DFT results

Formula	Case	Theory	Remark	Result
cation-deficient rocksalt Al0.75Sc0.25N with 12.5% Si and 4.17% compensating vacancies on the cation sublattice	zero pressure, one Al28Sc12Si6N48 SQS	HSE06 on r2SCAN+rVV10 geometries	the same calculation in r2SCAN+rVV10 missed its lab check	energy referenced to the wurtzite polymorph 204.3 meV per formula unit
bare, unpassivated (110) RuAl	surface Ru atom (bonded to 6 Al and 4 Ru, and to Ti and I of the adsorbate; 0.2 Å above the adsorbate-free surface's top heavy atom) beside intact adsorbed TiI4, surface coverage 1.00 nm⁻²	r2SCAN ΔSCF on r2SCAN+rVV10 geometries	its lab check passed, but had no case like this; partly dissociated, with a bond stretched by over 18%; at best metastable, as a reacted form is lower	binding energy offset of the ruthenium 3d5/2 photoemission peak from the substrate's own peak 0.33 eV; Ru 3d5/2 initial-state shift vs. the substrate line 0.31 eV; final-state component of the Ru 3d5/2 CLS (referenced to the substrate line) 0.02 eV